Calculated properties

Within HISS, an As vacancy with added F near the interface of Al2O3 on cation-terminated In0.5Ga0.5As(001) (4.9 Å into the In0.5Ga0.5As from interface 1, the upper cation-terminated (001) face of In0.5Ga0.5As against Al2O3) (remark: one site in one model; a metastable level in HSE06; includes a wider rearrangement of the stack; the same calculation in HSE06 missed its lab check) is found to have a transition level above valence band of In0.5Ga0.5As (+1/0) of 0.47 eV.